First-principles data

At the TASK on r²SCAN geometries level, 3C-SiC (space group F-43m) doped with 1.5×10²¹ cm⁻³ Ge occupying 3.12% of the C sites (neutral dopants arranged periodically, fixed undoped r2SCAN cell, without spin-orbit interaction) (remark: not checked against measurements; the valence band edge is ill-defined) shows a theoretical mean energy of the Ge p level in the gap (above the valence band edge) of 0.13 eV, a theoretical bottom of the Ge p level in the gap (above the valence band edge) of -0.19 eV, a theoretical top of the Ge p level in the gap (above the valence band edge) of 0.42 eV, an in-gap Ge p-level filling of 100 % and a share on Ge of the Ge p level in the gap of 27 %.

According to HSE06 on r²SCAN geometries, 3C-SiC (space group F-43m) doped with 1.8×10²¹ cm⁻³ Ge occupying 3.7% of the C sites (neutral dopants arranged periodically, fixed undoped r2SCAN cell, without spin-orbit interaction) (remark: not checked against measurements; the valence band edge is ill-defined) has a theoretical mean energy of the Ge p level in the gap (above the valence band edge) of 0.59 eV, a theoretical bottom of the Ge p level in the gap (above the valence band edge) of 0.43 eV, a theoretical top of the Ge p level in the gap (above the valence band edge) of 0.84 eV, an in-gap Ge p-level filling of 100 % and a share on Ge of the Ge p level in the gap of 27 %.